First-principles data

When Pt2SnO6 [C2/m] is calculated with r2SCAN+rVV10, the ionization potential of the 2D sheet is 7.35 eV, the depth of the monolayer conduction band minimum below the vacuum level is 5.18 eV, the monolayer thickness t (top to bottom atomic plane) is 1.98 Å, the interlayer spacing in the crystal is 4.21 Å and the minimum interatomic separation between neighbouring layers is 2.86 Å.
We ran r2SCAN+rVV10 on CaTe2F10 [C2/c] and found that its ionization potential of the 2D sheet is 8.33 eV, its depth of the monolayer conduction band minimum below the vacuum level is 2.74 eV, its monolayer thickness t (top to bottom atomic plane) is 7.00 Å, its interlayer spacing in the crystal is 8.17 Å and its minimum interatomic separation between neighbouring layers is 2.65 Å.
When Sr2TeAt2 [P-3m1] is calculated with r2SCAN+rVV10, the ionization potential of the 2D sheet is 6.33 eV, the depth of the monolayer conduction band minimum below the vacuum level is 3.24 eV, the monolayer thickness t (top to bottom atomic plane) is 7.72 Å, the monolayer strain on release from the crystal is 0.0 %, the interlayer spacing in the crystal is 11.14 Å and the minimum interatomic separation between neighbouring layers is 4.38 Å.
We ran r2SCAN+rVV10 on GeTe [Cmcm] and found that its ionization potential of the 2D sheet is 4.16 eV, its depth of the monolayer conduction band minimum below the vacuum level is 3.66 eV, its monolayer thickness t (top to bottom atomic plane) is 3.04 Å, its interlayer spacing in the crystal is 6.14 Å and its minimum interatomic separation between neighbouring layers is 3.89 Å.
We ran r2SCAN+rVV10 on Zn2SiTe4 [P-42m] and found that its ionization potential of the 2D sheet is 5.56 eV, its depth of the monolayer conduction band minimum below the vacuum level is 4.11 eV, its monolayer thickness t (top to bottom atomic plane) is 2.99 Å, its monolayer strain on release from the crystal is -3.0 %, its interlayer spacing in the crystal is 5.27 Å and its minimum interatomic separation between neighbouring layers is 3.87 Å.
When Tl2InAlS4 [Pmn21] is calculated with r2SCAN+rVV10, the ionization potential of the 2D sheet is 5.49 eV, the depth of the monolayer conduction band minimum below the vacuum level is 3.12 eV, the monolayer thickness t (top to bottom atomic plane) is 6.42 Å, the monolayer strain on release from the crystal is 0.2 %, the interlayer spacing in the crystal is 9.30 Å and the minimum interatomic separation between neighbouring layers is 3.63 Å.
We ran r2SCAN+rVV10 on Pd2PtTe6 [C2/m] and found that its ionization potential of the 2D sheet is 4.79 eV, its depth of the monolayer conduction band minimum below the vacuum level is 4.42 eV, its monolayer thickness t (top to bottom atomic plane) is 2.82 Å, its interlayer spacing in the crystal is 5.87 Å and its minimum interatomic separation between neighbouring layers is 3.68 Å.
When Ca2SnBr6 [P-31m] is calculated with r2SCAN+rVV10, the ionization potential of the 2D sheet is 6.76 eV, the depth of the monolayer conduction band minimum below the vacuum level is 3.00 eV, the monolayer thickness t (top to bottom atomic plane) is 3.17 Å, the monolayer strain on release from the crystal is 0.0 %, the interlayer spacing in the crystal is 6.25 Å and the minimum interatomic separation between neighbouring layers is 3.86 Å.
We ran r2SCAN+rVV10 on PtTi2Se6 [C2/m] and found that its ionization potential of the 2D sheet is 5.29 eV, its depth of the monolayer conduction band minimum below the vacuum level is 5.20 eV, its monolayer thickness t (top to bottom atomic plane) is 3.09 Å, its monolayer strain on release from the crystal is 0.0 %, its interlayer spacing in the crystal is 6.19 Å and its minimum interatomic separation between neighbouring layers is 3.73 Å.
We ran r2SCAN+rVV10 on Pt2TeS6 [P-31m] and found that its ionization potential of the 2D sheet is 5.47 eV, its depth of the monolayer conduction band minimum below the vacuum level is 4.70 eV, its monolayer thickness t (top to bottom atomic plane) is 2.74 Å, its monolayer strain on release from the crystal is -0.4 %, its interlayer spacing in the crystal is 5.69 Å and its minimum interatomic separation between neighbouring layers is 3.42 Å.
We ran r2SCAN+rVV10 on YInTe3 [Ama2] and found that its ionization potential of the 2D sheet is 5.71 eV, its depth of the monolayer conduction band minimum below the vacuum level is 4.48 eV, its monolayer thickness t (top to bottom atomic plane) is 8.69 Å, its interlayer spacing in the crystal is 11.79 Å and its minimum interatomic separation between neighbouring layers is 3.89 Å.
When LiYI4 [P2/m] is calculated with r2SCAN+rVV10, the ionization potential of the 2D sheet is 6.64 eV, the depth of the monolayer conduction band minimum below the vacuum level is 3.99 eV, the monolayer thickness t (top to bottom atomic plane) is 3.59 Å, the interlayer spacing in the crystal is 6.96 Å and the minimum interatomic separation between neighbouring layers is 4.25 Å.
When Pd2PtSe6 [C2/m] is calculated with r2SCAN+rVV10, the ionization potential of the 2D sheet is 5.78 eV, the depth of the monolayer conduction band minimum below the vacuum level is 4.80 eV, the monolayer thickness t (top to bottom atomic plane) is 2.67 Å, the monolayer strain on release from the crystal is -0.3 %, the interlayer spacing in the crystal is 5.70 Å and the minimum interatomic separation between neighbouring layers is 3.71 Å.
We ran r2SCAN+rVV10 on RbPaF6 [Cmme] and found that its ionization potential of the 2D sheet is 9.92 eV, its depth of the monolayer conduction band minimum below the vacuum level is 5.22 eV, its monolayer thickness t (top to bottom atomic plane) is 2.51 Å, its interlayer spacing in the crystal is 5.40 Å and its minimum interatomic separation between neighbouring layers is 2.93 Å.
We ran r2SCAN+rVV10 on Ca2MgI6 [P-31m] and found that its ionization potential of the 2D sheet is 6.93 eV, its depth of the monolayer conduction band minimum below the vacuum level is 2.77 eV, its monolayer thickness t (top to bottom atomic plane) is 3.47 Å, its monolayer strain on release from the crystal is 0.0 %, its interlayer spacing in the crystal is 6.97 Å and its minimum interatomic separation between neighbouring layers is 4.24 Å.
We ran r2SCAN+rVV10 on SrSn2P2 [P-3m1] and found that its ionization potential of the 2D sheet is 4.90 eV, its depth of the monolayer conduction band minimum below the vacuum level is 3.47 eV, its monolayer thickness t (top to bottom atomic plane) is 6.73 Å, its monolayer strain on release from the crystal is -0.7 %, its interlayer spacing in the crystal is 9.74 Å and its minimum interatomic separation between neighbouring layers is 3.83 Å.